Simulation summary

Calculations on a monoclinic ScLuO$_3$(001) slab (space group C2/m) (17.6 Å thick layer) with DFT-PBE yield a nearest-neighbor distance averaged over all atoms of 2.108 angstrom, a vertical distance between the film's topmost and bottommost nuclei of 16.24 angstrom and a shortest interatomic distance of 1.995 angstrom.
With DFT-PBEsol, we obtain for the (010) surface of TaIrSi2 (space group Pmn21) (11.2 Å film) (remark: doubtful: it includes the strain energy of another functional's geometry) a surface formation energy of 1.92 J m-2.
Calculations on hexagonal Hf$_5$ZrN$_6$ (space group P$\bar{6}$2m) with PET-MAD-S 1.6 (machine-learned potential) yield an enthalpy of formation of -1.92 eV atom⁻¹.
With PW91, we obtain for zinc-blende SiGe a volume per atom of 22.0 Å³/atom.
Calculations on hexagonal Rb$_3$As with DFT-r2SCAN yield a volume per atom of 43.0 Å³/atom.
With MACE-MPA-0 (machine-learned potential), we obtain for Y2ScInN4 (space group Cm) a volume per atom of 13.5 Å³/atom.
Calculations on a zinc-blende CuCl(110) slab (9.4 Å thick layer) with DFT-PBE (remark: doubtful: it includes the strain energy of another functional's geometry) yield a surface formation energy of -0.06 J m-2.
Calculations on a tetragonal KO$_4$I(001) slab (space group I4$_1$/a) (9.7 Å thick layer) with DFT-PBE yield a theoretical band gap of 2.50 eV.